DFT results

| formula | symmetry | system | method | remark | result |
|---|---|---|---|---|---|
| α-Al2O3 | R-3c | iridium incorporated on the aluminum sublattice (IrAl), charge +3, spin 3/2, about C3 symmetry, nucleus: Al with 6 O at 1.78 to 2.12 Å, 2.92 Å from the atom with the most spin, mean of 3 alike | HSE06 hybrid DFT | - | ²⁷Al quadrupolar coupling constant -4.50 MHz; η_EFG 0.37; spin-up minus spin-down electron count in the atom's Voronoi cell 0.003 electrons; l = 0 projected spin population in the atom's PAW sphere 0.001 electrons; local p-channel spin population (PAW-sphere projection) 0.001 electrons |
| AlN | - | hafnium–zirconium complex (HfAl–ZrAl), charge 0, spin 1, about Cs symmetry, nucleus: Al with 4 N at 1.82 to 1.90 Å, 3.22 Å from the atom with the most spin, mean of 2 alike | DD-PBE0 on HSE06 geometries | the ground state is unsure | ²⁷Al quadrupolar coupling constant 2.97 MHz; spin-up minus spin-down electron count in the atom's Voronoi cell 0.015 electrons |